DFT results

triclinic GaZn3AgS5 (space group P1, No. 1), N_S defect, 1a site at (0.14, 0.52, 0.61)
functional: r²SCAN with HSE06 band edges
remark: further charges may be stable
emission width at 300 K (electron capture at charge 0): 0.27 eV

triclinic zinc orthoborate (110) (space group P-1, No. 2), outermost layer ZnO, subsurface ZnO2, from the bulk band edges
functional: r²SCAN
electron affinity: 3.60 eV

triclinic Zr3Lu4O12 (space group P1, No. 1), Zr_Lu defect, 1a site at (0.09, 0.55, 0.25)
functional: r²SCAN with HSE06 band edges
remark: further charges may be stable
unpaired electrons (charge +1): 0.00
unpaired electrons (charge 0): 1

monoclinic PaICl (space group C2/m, No. 12)
functional: r²SCAN+rVV10
nearest neighbours (Pa–Cl): 2.80 Å
nearest neighbours (Pa–I): 3.14 Å

orthorhombic CuYCaSe2S (010) (space group Cmcm, No. 63), outermost layer Ca, subsurface 2 Se
functional: r²SCAN
filled surface states above valence top: 0.14 eV
tensile surface stress averaged over directions: -0.9 N/m

trigonal CoCdBaF6 (space group P-31c, No. 163)
functional: r²SCAN+U
computed band gap: 3.44 eV

hexagonal MgNa6S4 (space group P63mc, No. 186), Na_i defect
functional: DD-RSH-CAM
transition level above valence band (+1/0): 4.79 eV
transition level below conduction band (+1/0): 0.07 eV

tetragonal Bi2GdO4Cl (space group P4/mmm, No. 123), Va_Bi⁰ defect, Bi-rich growth conditions
functional: r²SCAN
unrelaxed formation energy: 8.47 eV
change of net moment: 1 μB